When CrSi11O25 (space group P1) is calculated with HSE06, the calculated least direct gap is 4.51 eV. When KHf2SbS6 (space group P-31m) is calculated with r2SCAN, the net moment is 0.0 μB per atom. We ran r2SCAN+U on Sr5Cu2O8 (space group I4/mmm) and found that its net moment is 0.0 μB per atom. We ran r2SCAN+rVV10 on Ba2AgInTe3 (space group Cmce) and found that its volume is 37 Å³ per atom. When Al2Se3 (space group Cc) is calculated with r2SCAN, the bulk modulus is 35 GPa. When ZrCoBi2 (space group P3m1) is calculated with r2SCAN, the shear modulus is 43 GPa and the Young's modulus is 111 GPa. We ran r2SCAN+rVV10 on IrPt4Cu9Ga2 (space group Cmmm) and found that its energy of formation is -0.2 eV per atom. We ran r2SCAN on MoSi (space group P4/nmm) and found that its spin polarisation of the current, negative for the minority spin is 0.00 %, its lowest plasma frequency of any direction is 3.46 eV, its highest plasma frequency of any direction is 4.00 eV, its resistivity times mean free path is 18.3 10⁻¹⁶ Ω m², its resistivity times mean free path, along the best axis is 16.9 10⁻¹⁶ Ω m² and its resistivity times mean free path, along the worst axis is 21.9 10⁻¹⁶ Ω m². When ThMo2O8 (phase not stated) is measured, the formation enthalpy is -2742.2 kJ/mol (298.15 K, solution calorimetry). When ThMo2O8 (space group P21/c) is calculated with r2SCAN, the energy of formation is -2.7 eV per atom. We ran r2SCAN+U on PbCuO2 (space group Imma) and found that its bulk modulus is 95 GPa. We ran HSE06 on Na15LiSi7O20(O2)2 (space group P1) and found that its net moment is 0.0 μB per atom. When a dilute Sn impurity in CoOs3Si4 (space group Im-3m) is calculated with r2SCAN, the heat of solution of Sn on Si's site is 1.77 eV, the heat of solution of Sn on Si's site at saturation is 1.77 eV and the change of volume by one atom of Sn on Si's site is 9.2 Å³. When NbO(PO4) (space group P4/n) is calculated with r2SCAN, the electronic permittivity by r2SCAN is 3.81. We ran r2SCAN on the (103) surface of Hf2ZrC3 (space group Immm) (remark: on (103)) and found that its barrier to splitting gaseous NH3 in r2SCAN is 0.00 eV. When Bi7Mg5Te16 (space group R3m) is calculated with r2SCAN+rVV10, the density is 6.77 g/cm³, the energy above competing phases is 36 meV/atom, the cohesive energy is 2.89 eV/atom and the states at Fermi level is 0.31 per eV per atom. We ran r2SCAN+rVV10 on RuReSiO8 (space group C2221) and found that its energy of formation is -1.8 eV per atom. We ran r2SCAN+rVV10 on Sn5Se6 (space group C2/m) and found that its calculated band gap is 0.0 eV. When Ga2Al7 (space group P4/mmm) is calculated with r2SCAN, the energy of formation is 0.0 eV per atom. We ran r2SCAN on Re3TcGa2Al2Si4 (space group P4mm) and found that its energy above competing phases is 6 meV/atom. When Li2Ca2MgSn2Te6 (space group R-3m) is calculated with DD-RSH-CAM with spin-orbit coupling, the calculated excess of the least direct gap over the band gap by DD-RSH-CAM is 0.11 eV. When dhcp La is calculated with r2SCAN, the net moment is 0.0 μB per atom. We ran r2SCAN on a (1 0 1) slab of chalcopyrite LiInTe2 and found that its surface energy is 0.4 J/m². We ran r2SCAN on NaV6O15 (space group P-1) and found that its elongation of the equilibrium shape is 1.19, its flatness of the equilibrium shape is 2.04, its share of the equilibrium shape on its main form of face is 45 %, its mean surface energy of the equilibrium shape is 0.40 J/m², its formation energy of a 5 nm particle is -2.471 eV per atom and its sphericity of the equilibrium shape is 0.80. When the neutral bismuth vacancy in Bi2HfO4S (space group P4/mmm) (Bi-rich conditions) is calculated with r2SCAN, the defect formation energy is 3.2 eV. When a (0 1 0) slab of SnTeO4F2 (space group P2/c) is calculated with r2SCAN+rVV10, the semilocal electron affinity is 7.57 eV and the semilocal ionisation energy is 9.69 eV. We ran r2SCAN on Ni8O7 (space group R-3m) and found that its volume is 9 Å³ per atom. When GaAl2Sb3 (space group Pmn21) is calculated with r2SCAN+rVV10, the density is 4.67 g/cm³, the energy above competing phases is 2 meV/atom and the cohesive energy is 3.38 eV/atom. We ran HSE06 on Li2Cu2HgZnSnSiS8 (space group P2) and found that its calculated band gap is 2.2 eV. When Au2Hg (space group Cmcm) is calculated with r2SCAN+D4, the shear modulus is 15 GPa and the Young's modulus is 42 GPa. When AgCd3Te4 (space group I-42m) is calculated with r2SCAN+rVV10, the bulk modulus is 43 GPa. We ran r2SCAN on the (100) surface of LiSn4Se8 (space group F-43m) and found that its work function is 4.9 eV. When Nb2Mo2MnBeAlSi (space group Fmmm) is calculated with r2SCAN, the largest atomic moment is 2.84 μB, the magnetisation is 0.00 T, the size of the spin polarisation at Fermi level is 0.00 % and the lead of parallel spins over the best other order is -83 meV per magnetic atom.